{"formula": "the reaction MoF5* + BH2* → MoF4* + BH2F* on Mo(110) precovered with 23.2 B per nm²", "case": "1.12 nm² cell", "xc": "r²SCAN+rVV10//rev-vdW-DF2", "remark": "the same calculation in rev-vdW-DF2 missed its lab check on clean surfaces' barriers; the clean surface's value is doubtful; the barrier may be too low, as DFT didn't follow the whole path; only an estimate, as no saddle converged; further bonds break past the saddle", "transition-state destabilization relative to the clean surface, both energies referenced to the gas (positive = less stable) [eV]": 3.13}
{"formula": "the reaction Ru(C2H5)Cp(CO)2* → Ru(C2H5)(CO)2* + (Cp)* on Ru(0001) precovered with 7.5 NH per nm²", "case": "1.59 nm² cell", "xc": "optB88-vdW//rev-vdW-DF2", "remark": "the same calculation in rev-vdW-DF2 missed its lab check on clean surfaces' barriers; the clean surface's value is doubtful; it binds differently on the clean surface", "transition-state destabilization relative to the clean surface, both energies referenced to the gas (positive = less stable) [eV]": 2.00}
{"formula": "HCl* dissociation into Cl* and H* on CO-covered Rh(111) (CO coverage 7.9 nm⁻²)", "case": "1.01 nm² cell", "xc": "rev-vdW-DF2", "remark": "this method missed its lab check on clean surfaces' barriers; the clean surface's value is doubtful", "transition-state destabilization relative to the clean surface, both energies referenced to the gas (positive = less stable) [eV]": 0.24}
{"formula": "reaction Ir(EtCp)(chd)* → Ir(cyclo[C(CHCH3)CHCHCHCH])(chd)* + H* on Ir(111) precovered with 7.4 O per nm²", "case": "1.61 nm² cell, chd: 1,3-cyclohexadiene", "xc": "rev-vdW-DF2", "remark": "this method missed its lab check on clean surfaces' barriers; the barrier may be too high, as the path starts above the reactants' lowest state; it binds differently on the clean surface", "transition-state destabilization relative to the clean surface, both energies referenced to the gas (positive = less stable) [eV]": 0.49}